First-principles data

Compound; Symmetry; Case; Functional; Remark; Result
gas-phase metathesis CpMo(CO)₂(C₃H₅) + GeH4 → CpMo(CO)₂H + GeH3CH2CHCH2; -; -; ωB97M-V//ωB97X-D3(BJ); not checked against measurements; 298 K enthalpy of the transition structure for elementary step 2 of 2 on the singlet PES relative to infinitely separated reactants 158.7 kJ mol⁻¹
the reaction MoH2Cp2* → MoHCp2* + H* on Mo(321) precovered with 10.8 O per nm²; -; 1.67 nm² cell; RPBE//rev-vdW-DF2; no saddle, as the path falls straight to the products; barrier along the proposed path, relative to the gas-phase reactant 1.19 eV
4H-silicon carbide; -; Rh at an interstitial site (Rh_i), 4H polytype, charge 0, spin 1/2, about C1 symmetry, nucleus: Si with 4 C at 1.85 to 2.01 Å and 1 Rh at 2.30 Å, 1.93 Å from the atom with the most spin; PBEsol on HSE06 geometries; the isotropic part lacks core polarization; "A_iso(²⁹Si) 10.4 MHz; ²⁹Si anisotropic HFCC A_aniso (A∥ = A_iso + 2A_aniso) 0.31 MHz"
2H-aluminum nitride; -; Sb at the N position (Sb_N), net spin 0 μB at charge 0 and 1 μB at charge -1; hybrid DFT (HSE06); such energies were too low in their lab check; "Franck-Condon photoionization energy for electron release from charge -1 1.34 eV; vertical emission energy for radiative hole capture at charge state -1 4.25 eV"
carbon (C); Fd-3m, No. 227; As–Mg complex (As_C–Mg_C), charge 0, spin 1/2, about C3v symmetry, nucleus: C with 4 C at 1.52 to 1.55 Å, 2.79 Å from the atom with the most spin, mean of 3 alike; r2SCAN on HSE06 geometries; -; spin-up minus spin-down electron count in the atom's Voronoi cell 0.013 electrons
Ge-H bond oxidation of GeH3-H by H2O2/HCl in water; -; 3 further explicit waters, etchant at 1 mol/L, its parts already together, one-step oxidation; ωB97M-V/SMD//B3LYP-D4; this method missed its lab check; "ΔG_RC relative to isolated reactants (T = 25 °C) 23.3 kJ mol⁻¹; product-complex free energy at 25 °C, referenced to the free reactants -359.4 kJ mol⁻¹"
amorphous multicomponent oxide with In, Ga and Zn cations in a mole ratio of 3:1:1; -; "O atom (bonded to 2 In and 2 Ga; to 1 In and 3 Ga without the defect; 3.01 Å from the defect) at interstitial H (charge -1; as a hydroxyl; nearest metals Ga at 2.5 Å, In at 2.6 Å, In at 2.6 Å, Ga at 2.6 Å and In at 3.1 Å)"; DFT (r2SCAN); "such values missed their lab check; a learned potential made the glass; metals trap two of the electrons, and in HSE06 such forms are almost never as stable as charge +1"; "nuclear quadrupole coupling constant C_Q of ¹⁷O 1.78 MHz; EFG asymmetry parameter η 0.34"
bare β-Si3N4 (0001) surface; -; "B atom (in B2H5; bonded to 3 H and B, and to N of the surface; B-B 1.85 Å, B-surface N 1.59 Å) of reacted B2H6 (split into B2H5 (on N and Si) and H (on Si)), coverage 0.67 per nm²"; r2SCAN on r2SCAN+rVV10 geometries; "the surface is metastable, as it has a lower form; other products may be lower"; "Bader atomic charge q(B) in the electronic ground state 1.86 e; Bader charge of B with the core hole (hole charge included) 0.17 e; change in adsorbate Bader electron population from the ground state to the core-hole state (overestimates electron transfer) 0.65"
Ni(tmeda)(C2H5)Cl* + H* → Ni(tmeda)Cl* + C2H6* on Ni(111); -; tmeda: tetramethylethylenediamine; r2SCAN+rVV10//rev-vdW-DF2; "the same calculation in rev-vdW-DF2 missed its lab check; the barrier may be far too high, as the path may not begin at the reactant's lowest pose; only an estimate, as no saddle converged; further bonds break past the saddle"; E_a relative to separately adsorbed reactants 0.49 eV
the reactant complex of the gas-phase protolysis GaF3 + CH3C(O)OH → Ga(CH3C(O)O)F2 + HF; -; singlet; PW6B95-D3(BJ)//ωB97X-D3(BJ); not checked against measurements; H − H(separated reactants) at 298 K -151.1 kJ mol⁻¹
Si(GeH3)(OH)2-GeH3 + H2O2 reaction in water (Si–Ge bond oxidation, cluster model of SiGe); -; no further explicit waters, etchant at 1 mol/L, one-step oxidation; ωB97M-V/C-PCM//B3LYP-D4; "this method missed its lab check; ωB97M-V's barriers for Ge and SiGe are far above those from measured etch rates"; "overall free-energy barrier ΔG‡ (25 °C, largest climb from the reactants or any earlier minimum) 134.3 kJ mol⁻¹; log10 of the Eyring rate constant per bond (s⁻¹) at 25 °C and 1 M etchant -10.7"
reaction Si2H6* → SiH3SiH2* + H* on Ir(211) precovered with 1.6 hfac per nm²; -; 1.82 nm² cell, hfac: hexafluoroacetylacetonate; harmonic transition-state theory on optB88-vdW//rev-vdW-DF2; "the same calculation in rev-vdW-DF2 missed its lab check on clean surfaces' barriers; it may split as it lands"; "200 °C forward rate constant, log10(k/s⁻¹) 8.4; 300 °C forward rate constant, log10(k/s⁻¹) 8.9; 400 °C forward rate constant, log10(k/s⁻¹) 9.2"
the reaction Mo(NH3)(PF3)5* → Mo(NH3)(PF3)4* + PF3* on Mo/N-terminated β-Mo2N(001); -; -; RPBE//rev-vdW-DF2; this method puts whole depositions too far uphill; reaction energy E_rxn, non-interacting separate adsorbates -0.52 eV
the second transition state in the aqueous oxidation of the Si-H bond of SiH(GeH3)(OH)-H (a cluster model of SiGe) by H2O2; -; "3 further explicit waters, etchant at 1 mol/L, multistep oxidation; at this point: H-O forms, Si-H breaks, O-O breaks and H transfer"; ωB97M-V/SMD//B3LYP-D4; -; "WBI(Si–H_leaving) 0.58; intrinsic atomic orbital (IAO) charge on the Si center 1.03 e; partial charge on the leaving hydrogen from intrinsic atomic orbital analysis -0.20 e"
amorphous In-Ga-Zn oxide (In:Ga:Zn = 10:1:1); -; O atom (bonded to 2 In and 1 Zn at 1.99 to 2.08 Å), defect-free, quenched sample 5; r2SCAN with semicore states; "such values missed their lab check; a learned potential made the glass"; nuclear quadrupole coupling constant C_Q of ¹⁷O 4.74 MHz
aqueous-phase scission of the silicon–germanium bond in Si(GeH3)(OH)2-GeH3 (a molecular model for SiGe) by the F⁻ ion; -; 6 further explicit waters, etchant at 1 mol/L, associative path; ωB97M-V/C-PCM//B3LYP-D4; this method missed its lab check; product-complex free energy at 25 °C, referenced to the free reactants -79.9 kJ mol⁻¹